DFT results

Calculations on Cs2 H2 S1 Se1 (Pm) with AM05 yield an energy relative to the composition-weighted average of CsHS and CsHSe in their P21/m forms of 2.664 meV atom⁻¹.